DFT results

HSE06 gives Mg2CdZn2Te5 (space group I-4m2) a formation enthalpy of -0.77 eV atom⁻¹.
mTASK gives a MgHgZnS3(010) slab (space group Imm2) (8.0 Å film) an E_vac − E_CBM of 3.15 eV.
HISS gives a BaCuPS4(100) slab (space group I-4) (13.5 Å film) an E_vac − E_CBM of 2.16 eV.
r2SCAN predicts that a neutral W vacancy in HfWZn4 (space group F-43m) (24-atom cell) (remark: doubtful: the average over energy may be far from the value at the Fermi level itself, and can even change the other way) has an average DOS within approximately ±0.4 eV of the Fermi level of 0.486 states/eV per atom.